Formula; Symmetry; System; Method; Electron affinity (EA) [eV]
IO2F; P212121; (101) surface, ending in F over O, from the bulk band edges; HSE06 hybrid DFT; 4.08
Al1 Mo1 O4; Cmmm, No. 65; (311)-oriented surface, terminated by O over O and AlMo, from the bulk band edges; HSE06 hybrid DFT; 5.56
LaY7O12; I212121; (111) surface, ending in 3 O over 3 O and 3 O, from the bulk band edges; HSE06 hybrid DFT; 1.18
Ba2YInS5; Cmc21; (010) surface, ending in S over InS, from the bulk band edges; r2SCAN+rVV10; 4.20